We ran r²SCAN on Au2AgSn [Cmcm, orthorhombic] and found that its N(E) within ~0.2 eV of EF is 0.273 states/eV per atom. We ran PBE on the (001) surface of W2GeSi3 [Imma] (8.0 Å film) and found that its N(E) within ~0.2 eV of EF is 0.467 states/eV per atom. We ran PBE on CaNi2Si2 [I4/mmm, tetragonal] and found that its N(E) within ~0.2 eV of EF is 0.595 states/eV per atom. We ran WC on the (100) face of TiPdSi2 [Pmn2_1, orthorhombic] (5.9 Å slab) and found that its N(E) within ~0.2 eV of EF is 0.661 states/eV per atom. We ran LDA on the (110) face of W4Ag [I4/mmm, tetragonal] (9.1 Å slab) and found that its N(E) within ~0.2 eV of EF is 0.773 states/eV per atom. We ran LDA on the (0001) face of hcp silver [P6_3/mmc, hexagonal] (4.7 Å slab) (remark: doubtful) and found that its N(E) within ~0.2 eV of EF is 0.298 states/eV per atom. When the (001) surface of rock-salt LuBi [Fm-3m] (12.3 Å film) is calculated with PBEsol, the N(E) within ~0.2 eV of EF is 0.157 states/eV per atom. We ran rVV10 on the (001) face of TiCr2Si6 [C222, orthorhombic] (19.0 Å slab) (remark: doubtful) and found that its N(E) within ~0.2 eV of EF is 0.609 states/eV per atom. When the (10-11) face of tr3-calcium disilicide (16.1 Å slab) is calculated with revPBE, the N(E) within ~0.2 eV of EF is 0.375 states/eV per atom. We ran r²SCAN on the (100) face of LaNi2Ge2 [I4/mmm, tetragonal] (4.2 Å slab) and found that its N(E) within ~0.2 eV of EF is 0.800 states/eV per atom. When the (100) face of ruthenium diboride [Pmmn, orthorhombic] (8.5 Å slab) is calculated with PBEsol, the N(E) within ~0.2 eV of EF is 0.292 states/eV per atom. We ran r²SCAN on the (11-20) face of TiTaAlC [P-3m1, trigonal] (6.2 Å slab) and found that its N(E) within ~0.2 eV of EF is 0.514 states/eV per atom. We ran LDA on the (0001) face of rhombohedral bismuth (11.5 Å slab) (remark: doubtful: the k-mesh, or the interpolation on it, may be too coarse) and found that its N(E) within ~0.2 eV of EF is 0.104 states/eV per atom. When the (10-10) face of NiAs-type nickel selenide (12.6 Å slab) is calculated with PBEsol, the N(E) within ~0.2 eV of EF is 0.667 states/eV per atom. When the (100) face of TiCoSi [Pnma, orthorhombic] (6.1 Å slab) is calculated with r²SCAN, the N(E) within ~0.2 eV of EF is 0.814 states/eV per atom. When a thin (010)-oriented layer of CoPtSi2 (thickness t ≈ 12 Å (ordered-cell indices), Ir substitution at the outermost Pt sites) is calculated with r²SCAN, the N(E) within ~0.2 eV of EF is 0.291 states/eV per atom.